We ran HSE06 on Rh2PbAs [Pmc2_1] and found that its density of states within about 0.2 eV of the Fermi level is 0.178 states/eV per atom.